DFT results

Ga1 La1 N1 Pd1 (P4/nmm), V_{Ga} (q = 0) defect, 32 atoms per supercell | rev-vdW-DF2 | density of states within about 0.4 eV of the Fermi energy 0.320 states/eV per atom
Zr3AlC2 MAX phase, Pb_{Zr} defect (6-fold site), 1 out of 18 | PBEsol | density of states within about 0.4 eV of the Fermi energy 0.351 states/eV per atom